Within HISS, an O vacancy with added 2 F near the interface of orthorhombic Hf0.5Zr0.5O2(100) on amorphous Al2O3 (0.7 Å into the amorphous Al2O3 from interface 1) (remark: one site in one model; a metastable level in HSE06; the same calculation in HSE06 missed its lab check) is found to have a thermodynamic transition level (+1/0) with respect to the valence band maximum of orthorhombic Hf₀.₅Zr₀.₅O₂ of 1.68 eV.

Within TASK, O interstitial near the o-Hf₀.₅Zr₀.₅O₂(100)/a-SiO₂ interface (1.2 Å deep in a-SiO₂ from interface 1, 1 O + 1 Si bonded in charge state +2, 1 Hf + 1 Si bonded in charge state -2) (remark: one site in one model; not converged with the cell's size; the same calculation in HSE06 missed its lab check) is found to have a thermodynamic transition level (0/-2) with respect to the valence band maximum of orthorhombic Hf₀.₅Zr₀.₅O₂ of 1.79 eV.